First-principles data

formula & system & functional & remark & result \\
\hline
gaseous MgCp2(NH3) & name: amminebis(cyclopentadienyl)magnesium & binary-encounter-Bethe (BEB) theory on Hartree-Fock orbitals with an ωB97M-V threshold & not checked against measurements & 50 eV total electron ionisation (EI) cross-section 27.2 Å²; 70 eV total electron ionisation (EI) cross-section 28.3 Å²; 100 eV total electron ionisation (EI) cross-section 27.2 Å²; 200 eV total electron ionisation (EI) cross-section 21.3 Å²; 500 eV total electron ionisation (EI) cross-section 12.3 Å²; 1000 eV total electron ionisation (EI) cross-section 7.43 Å² \\
unsupported 8-cation-layer Hf$_{0.5}$Zr$_{0.5}$O$_{2}$ (112) slab cleaved from the tetragonal P42/nmc phase & 1 O replaced (2 Cl for each) per 37 Å² surface cell per side, layer-by-layer Hf/Zr ordering, indices of the 3.6 × 3.6 × 5.2 Å bulk cell & r2SCAN+rVV10 & not checked against measurements; it may have no barrier to the lower form; only metastable & mean metal–ligand bond distance ⟨d⟩ in metal layer 1 numbered from the termination with the higher vacuum level 2.170 Å; mean metal–ligand bond distance ⟨d⟩ in metal layer 2 numbered from the termination with the higher vacuum level 2.114 Å; mean metal–ligand bond distance ⟨d⟩ in metal layer 3 numbered from the termination with the higher vacuum level 2.137 Å; mean metal–ligand bond distance ⟨d⟩ in metal layer 4 numbered from the termination with the higher vacuum level 2.136 Å; mean metal–ligand bond distance ⟨d⟩ in metal layer 5 numbered from the termination with the higher vacuum level 2.132 Å; mean metal–ligand bond distance ⟨d⟩ in metal layer 6 numbered from the termination with the higher vacuum level 2.149 Å \\
galena (PbS) & Cl substituting for S (Cl$_{S}$) & r2SCAN+rVV10 with HSE06 band edges & a further charge may be stable; this method missed its lab check & most positive stable charge state 1 e; lowest stable defect charge state 0.00 e \\
4H-SiC & Si-on-C antisite complexed with Sc substituting for Si (Si$_{C}$–Sc$_{Si}$), lowest-energy configuration for each charge state & HSE06 hybrid DFT & not checked against measurements & formation energy change ΔE$_{form}$ of the defect in charge state 0 for a -1.5% hydrostatic change in cell volume 501 meV; formation energy change ΔE$_{form}$ of the defect in charge state 0 for a +1.5% hydrostatic change in cell volume -491 meV; E$_{form}$(ε$_{biax}$ = -2%) − E$_{form}$(ε$_{biax}$ = 0), (001) plane, q = 0 1705 meV; E$_{form}$(ε$_{biax}$ = +2%) − E$_{form}$(ε$_{biax}$ = 0), (001) plane, q = 0 -1616 meV; strain-induced shift in formation energy for the lowest-energy defect orientation, uniaxial stress along [100], -1% strain, q = 0 325 meV; strain-induced shift in formation energy for the lowest-energy defect orientation, uniaxial stress along [100], +1% strain, q = 0 -332 meV \\
chlorinated m-HfO$_{2}$($\bar{1}$11) with 2.3 terminal Cl and 6.9 bridging Cl per nm² & recoil ejection of O from the surface, 1.31 nm² slab at 0 K, O launched at 13.65 eV along the outward normal from 3.14 Å below the top atom, 4 bonds to substrate Hf, single run & r2SCAN molecular dynamics & - & normal kinetic energy of the O atom at 96.44 fs 2.10 eV \\
(2×1)-reconstructed Si(100) carrying one Cl on every dimer atom & etch step (*Ge)2(*GeCl)SiCl + Cl(g) → (*Ge)(*GeCl)SiCl2 + *Ge• (Cl• breaking the Si-Ge back bond, from the Si side; Ge in place of three of the site's Si neighbours), A = 1.18 nm² per surface cell & r2SCAN+rVV10 & without the halogen atom's spin-orbit coupling & zero-point energy change upon adsorption prior to reaction 0.01 eV \\
a-In-Ga-O (cation ratio In:Ga = 1:5) & O atom (bonded to 3 Ga; 3.29 Å from the defect) at an O vacancy holding two H (charge +2; as one H on metal and a hydroxyl; the missing O was bonded to 3 Ga; nearest metals Ga at 1.9 Å, Ga at 1.9 Å, Ga at 3.1 Å, Ga at 3.8 Å and Ga at 3.9 Å) & HSE06 on r2SCAN geometries & such values missed their lab check; a learned potential made the glass & electric quadrupole coupling constant C_Q of the O-17 nucleus 5.30 MHz \\
a bilayer of α-In2Se3-type In2Te3 (fourfold side down) on α-In2Se3-type In2Te3 (fourfold side up) in AcBbA BaAcB stacking & sites lettered from the bottom, anions in capitals & r2SCAN+rVV10 & not checked against measurements & van der Waals gap (distance between facing atomic planes) 3.421 Å; interlayer shear mode of rigid layers 9.9 cm-1; layer-breathing mode (LBM) frequency for rigid layers 18.2 cm-1 \\